Calculated properties

crystal, symmetry, system, theory, remark, result, expt.
Be1 Cu4 Nd1(11-21), P-6m2, -, r2SCAN, -, work function 3.62 eV, -
Mo1 O6 Zr2, P-1, -, r²SCAN+U, -, density 6.08 g/cm³; energy above competing phases 74 meV/atom, -
V6Cr5Al, Immm, -, r2SCAN, -, formation energy -0.03 eV/atom, -
Sr2Ca2P2O, I4/mmm, -, r2SCAN, -, density 3.37 g/cm³; energy above competing phases -78 meV/atom; cohesive energy 4.41 eV/atom, -
Ga4 La1 Mg2, Immm, -, r2SCAN, -, calculated band gap 0.00 eV, -
As1 In1 O3, R3m, -, r2SCAN, -, formation energy -1.52 eV/atom, -
Al1 Te1, P6₃/mmc, -, "PBEsol, with HSE06's band energies", -, "acoustic phonons' share of the holes' resistance, to the nearest 5% 15 %; momentum relaxation time of holes 41 fs; hole mobility along c, where the crystal is tetragonal, trigonal or hexagonal 370 cm²/(V s); hole mobility from full matrix elements, along the best axis 370 cm²/(V s); size of the Seebeck coefficient with 10¹⁸ holes per cm³, by that model 370 μV/K; holes' density-of-states mass on HSE06's bands 0.53 mₑ", -
ScIr3B, Pm-3m, -, r2SCAN, with spin-orbit coupling, energy above competing phases 104 meV/atom, -
Be1 Cd4 Te5, I-4, -, "PBEsol, with HSE06's band energies", -, "acoustic phonons' share of the holes' resistance, to the nearest 5% 10 %; momentum relaxation time of holes 33 fs; hole mobility along c, where the crystal is tetragonal, trigonal or hexagonal 98 cm²/(V s); hole mobility from full matrix elements, along the best axis 110 cm²/(V s); size of the Seebeck coefficient with 10¹⁸ holes per cm³, by that model 440 μV/K; holes' density-of-states mass on HSE06's bands 0.70 mₑ", -
Bi2 Nb3 O14 Sr3, P-1, -, r2SCAN, -, bulk modulus 62 GPa, -
Ca10V6O25, P-6, -, r2SCAN, -, density 3.13 g/cm³; energy above competing phases -11 meV/atom; cohesive energy 6.02 eV/atom, -
Hg2 Pm1 Te1(151), Cmcm, -, r²SCAN+rVV10, -, surface energy 0.74 J/m2, -
GaVO4, Cmcm, "temperature: 300, mass of: Ga, mass: 52.0", "Boltzmann equation in r²SCAN, with Ga's mass set to 52", -, "mean lattice thermal conductivity at 300 K by the Boltzmann equation in r2SCAN, with one element's mass changed 13.63 W/(m K); lattice thermal conductivity in its best direction at 300 K by the Boltzmann equation in r2SCAN, with one element's mass changed 16.55 W/(m K); lattice thermal conductivity in its worst direction at 300 K by the Boltzmann equation in r2SCAN, with one element's mass changed 11.76 W/(m K); ratio of the best direction's lattice thermal conductivity to the worst's at 300 K by the Boltzmann equation in r2SCAN, with one element's mass changed 1.41; mean lattice thermal conductivity with one isotope of each element at 300 K by the Boltzmann equation in r2SCAN, with one element's mass changed 13.69 W/(m K); mean width of the phonons, as a share of their frequency, at 300 K by the Boltzmann equation in r2SCAN, with one element's mass changed 1.52 %", -
chalcopyrite AgAlS₂, I-42d, -, r²SCAN+rVV10, -, calculated Kane energy of the transition across the least direct gap 1.89 eV, -
MgCN2, R-3m, -, r²SCAN+rVV10, -, formation energy -0.79 eV/atom, formation enthalpy = -252.3 kJ/mol
Ca3 O7 Sn2, Cmc2₁, -, "r²SCAN with the gap of HSE06, with independent particles", -, film's extinction coefficient k at 248 nm 0.12; film's refractive index n at 248 nm 2.22, -